Simulation summary

r2SCAN meta-GGA gives RhSbO4 (P21/c) an O 2p orbital occupancy per atom of 5.0 and an oxygen 2p band centre (filled states only, valence band top at zero) of -5.02 eV.
r²SCAN+rVV10 predicts that CaLaCu (I4mm, no. 107) has a La 5d orbital occupancy per atom of 2.6, a DOS-weighted average of E − E_F over occupied La 5d states of -1.37 eV, a La 4f orbital occupancy per atom of 0.1, a DOS-weighted average of E − E_F over occupied La 4f states of -1.29 eV, a Cu 3d orbital occupancy per atom of 9.7 and a DOS-weighted average of E − E_F over occupied Cu 3d states of -3.05 eV.
r2SCAN meta-GGA gives Ti6IrGe2 (P-62m) a Ge 4p orbital occupancy per atom of 3.2 and a DOS-weighted average of E − E_F over occupied Ge 4p states of -2.99 eV.
r2SCAN meta-GGA gives Ca₂RhSbO₆ (P2₁/c, no. 14) a Rh 4d orbital occupancy per atom of 7.3, a rhodium 4d band centre (filled states only, valence band top at zero) of -2.35 eV, a Sb 5s orbital occupancy per atom of 0.7, an antimony 5s band centre (filled states only, valence band top at zero) of -9.39 eV, a Sb 5p orbital occupancy per atom of 1.1 and an antimony 5p band centre (filled states only, valence band top at zero) of -6.12 eV.
r2SCAN meta-GGA gives PtAu15 (P-6m2) a Pt 5d orbital occupancy per atom of 9.2, a DOS-weighted average of E − E_F over occupied Pt 5d states of -2.32 eV, an Au 5d orbital occupancy per atom of 9.8 and a DOS-weighted average of E − E_F over occupied Au 5d states of -4.18 eV.
r2SCAN meta-GGA gives RbCoRhSe₃ (P2₁/m, no. 11) a Rb 4p orbital occupancy per atom of 6.0, a rubidium 4p band centre (filled states only, valence band top at zero) of -11.63 eV, a Co 3d orbital occupancy per atom of 7.6, a cobalt 3d band centre (filled states only, valence band top at zero) of -2.66 eV, a Rh 4d orbital occupancy per atom of 8.0 and a rhodium 4d band centre (filled states only, valence band top at zero) of -2.52 eV.
r2SCAN meta-GGA gives Sc₂Zn₂In (P4/mbm, no. 127) a Sc 3d orbital occupancy per atom of 2.0, a DOS-weighted average of E − E_F over occupied Sc 3d states of -1.54 eV, a Zn 3d orbital occupancy per atom of 9.9, a DOS-weighted average of E − E_F over occupied Zn 3d states of -7.57 eV, an In 5s orbital occupancy per atom of 1.3 and a DOS-weighted average of E − E_F over occupied In 5s states of -6.10 eV.
r2SCAN meta-GGA predicts that RhIrZn4Si2 (P-6m2) has a Rh 4d orbital occupancy per atom of 8.6, a DOS-weighted average of E − E_F over occupied Rh 4d states of -3.45 eV, an Ir 5d orbital occupancy per atom of 8.4, a DOS-weighted average of E − E_F over occupied Ir 5d states of -3.71 eV, a Zn 3d orbital occupancy per atom of 10 and a DOS-weighted average of E − E_F over occupied Zn 3d states of -7.58 eV.
r²SCAN+U predicts that BaAg₂MnV₂O₈ (P3̄, no. 147) has a V 3d orbital occupancy per atom of 3.0, a vanadium 3d band centre (filled states only, valence band top at zero) of -4.32 eV, an O 2p orbital occupancy per atom of 5.0 and an oxygen 2p band centre (filled states only, valence band top at zero) of -3.52 eV.
r²SCAN+U gives Co₃Al₂Si₃O₁₂ (Ia3̄d, no. 230) a Co 3d orbital occupancy per atom of 7.2, a cobalt 3d band centre (filled states only, valence band top at zero) of -2.82 eV, an Al 3p orbital occupancy per atom of 0.7, an aluminum 3p band centre (filled states only, valence band top at zero) of -5.54 eV, a Si 3p orbital occupancy per atom of 0.9 and a silicon 3p band centre (filled states only, valence band top at zero) of -5.36 eV.
r2SCAN meta-GGA gives Y₃Co₁₁B₄ (P6/mmm, no. 191) an Y 4d orbital occupancy per atom of 2.3, a DOS-weighted average of E − E_F over occupied Y 4d states of -2.82 eV, a Co 3d orbital occupancy per atom of 7.8, a DOS-weighted average of E − E_F over occupied Co 3d states of -2.47 eV, a B 2p orbital occupancy per atom of 2.7 and a DOS-weighted average of E − E_F over occupied B 2p states of -4.04 eV.
r²SCAN+rVV10 predicts that Hg₂CdSe₃ (Cc, no. 9) has a Hg 5d orbital occupancy per atom of 10, a DOS-weighted average of E − E_F over occupied Hg 5d states of -6.54 eV, a Cd 4d orbital occupancy per atom of 10, a DOS-weighted average of E − E_F over occupied Cd 4d states of -8.22 eV, a Se 4p orbital occupancy per atom of 5.0 and a DOS-weighted average of E − E_F over occupied Se 4p states of -2.41 eV.
r²SCAN+rVV10 gives PbS₂ (Pa3̄, no. 205) a Pb 6s orbital occupancy per atom of 2.0, a lead 6s band centre (filled states only, valence band top at zero) of -7.99 eV, a Pb 6p orbital occupancy per atom of 1.5, a S 3p orbital occupancy per atom of 4.4 and a sulfur 3p band centre (filled states only, valence band top at zero) of -4.06 eV.
r2SCAN meta-GGA predicts that Ni8Pt (I4/mmm) has a Ni 3d orbital occupancy per atom of 8.8, a DOS-weighted average of E − E_F over occupied Ni 3d states of -2.34 eV, a Pt 5d orbital occupancy per atom of 9.1 and a DOS-weighted average of E − E_F over occupied Pt 5d states of -4.14 eV.
r²SCAN+rVV10 predicts that C₁₇H₁₃ClCuN₄O₄ (P1̄, no. 2) has a N 2p orbital occupancy per atom of 3.1, a nitrogen 2p band centre (filled states only, valence band top at zero) of -6.06 eV, a H 1s orbital occupancy per atom of 0.7, a hydrogen 1s band centre (filled states only, valence band top at zero) of -6.33 eV, a Cl 3p orbital occupancy per atom of 5.7 and a chlorine 3p band centre (filled states only, valence band top at zero) of -1.33 eV.
r2SCAN meta-GGA gives LaMg₅ (Cmmm, no. 65) a La 5d orbital occupancy per atom of 3.5, a DOS-weighted average of E − E_F over occupied La 5d states of -1.24 eV, a La 4f orbital occupancy per atom of 0.1 and a DOS-weighted average of E − E_F over occupied La 4f states of -0.81 eV.
r2SCAN meta-GGA predicts that Ba₄Bi₃F₁₇ (P1, no. 1) has a Ba 5p orbital occupancy per atom of 5.9, a barium 5p band centre (filled states only, valence band top at zero) of -9.41 eV, a Bi 6s orbital occupancy per atom of 1.9, a bismuth 6s band centre (filled states only, valence band top at zero) of -6.99 eV, a Bi 6p orbital occupancy per atom of 1.0 and a bismuth 6p band centre (filled states only, valence band top at zero) of -3.88 eV.
r2SCAN meta-GGA predicts that Ca2MnNi4As3 (P-4m2) has an As 4p orbital occupancy per atom of 4.2 and a DOS-weighted average of E − E_F over occupied As 4p states of -4.18 eV.
r2SCAN meta-GGA gives NbV₂S (Cmcm, no. 63) a Nb 4d orbital occupancy per atom of 4.4, a DOS-weighted average of E − E_F over occupied Nb 4d states of -2.64 eV, a V 3d orbital occupancy per atom of 4.1, a DOS-weighted average of E − E_F over occupied V 3d states of -2.11 eV, a S 3p orbital occupancy per atom of 4.3 and a DOS-weighted average of E − E_F over occupied S 3p states of -7.30 eV.
r²SCAN+U gives Li₂Cu₂(SO₄)₃ (C2/c, no. 15) a Cu 3d orbital occupancy per atom of 9.2, a copper 3d band centre (filled states only, valence band top at zero) of -3.25 eV, a S 3p orbital occupancy per atom of 1.2, a sulfur 3p band centre (filled states only, valence band top at zero) of -6.46 eV, an O 2p orbital occupancy per atom of 5.0 and an oxygen 2p band centre (filled states only, valence band top at zero) of -3.24 eV.
r²SCAN+rVV10 predicts that Ti3SbS8 (R-3m) has a Ti 3d orbital occupancy per atom of 2.6, a Sb 5s orbital occupancy per atom of 1.6, a DOS-weighted average of E − E_F over occupied Sb 5s states of -9.90 eV, a Sb 5p orbital occupancy per atom of 2.4, a S 3p orbital occupancy per atom of 4.6 and a DOS-weighted average of E − E_F over occupied S 3p states of -3.06 eV.
r2SCAN meta-GGA predicts that TaNb5Mo6 (Immm) has a Ta 5d orbital occupancy per atom of 3.9, a DOS-weighted average of E − E_F over occupied Ta 5d states of -2.10 eV, a Nb 4d orbital occupancy per atom of 4.2, a DOS-weighted average of E − E_F over occupied Nb 4d states of -2.10 eV, a Mo 4d orbital occupancy per atom of 5.3 and a DOS-weighted average of E − E_F over occupied Mo 4d states of -2.00 eV.
r²SCAN+U predicts that BaTm2CoO5 (Pnma) has a Ba 5p orbital occupancy per atom of 5.8, a barium 5p band centre (filled states only, valence band top at zero) of -11.54 eV, a Tm 5d orbital occupancy per atom of 1.3, a thulium 5d band centre (filled states only, valence band top at zero) of -3.26 eV, a Co 3d orbital occupancy per atom of 7.2 and a cobalt 3d band centre (filled states only, valence band top at zero) of -2.93 eV.
r2SCAN meta-GGA gives BaPr₂Sc₂O₇ (P4₂/mnm, no. 136) an O 2p orbital occupancy per atom of 5.0 and an oxygen 2p band centre (filled states only, valence band top at zero) of -1.47 eV.